Computed values

Calculations on a Heusler InAu$_2$Y(110) slab (space group Fm$\bar{3}$m, #225) (film 4.9 angstroms in thickness) with r²SCAN yield a γ$_{surf}$ of 0.97 J m-2.